Calculated properties

| crystal | space group | theory | result |
|---|---|---|---|
| orthorhombic Au3 Zn5 Zr2 | Cmc2$_{1}$ | r2SCAN | magnetisation 0.025 T; spin polarisation at Fermi level 1 % |
| monoclinic In2 Pd8 Sc1 | C2/m | r2SCAN | plasma frequency 3.94 eV; rms Fermi velocity 4.84 ×10⁵ m/s; resistivity times mean free path 16.9 ×10⁻¹⁶ Ω m²; lowest plasma frequency 3.68 eV; highest plasma frequency 4.19 eV; resistivity times mean free path along best axis 15.8 ×10⁻¹⁶ Ω m² |